| Crystal | Space group | Theory | Mean electron effective mass [electron masses] |
|---|---|---|---|
| K2SeBr6 (potassium hexabromoselenate(IV)) | Fm-3m | DFT (r2SCAN) | 0.36 |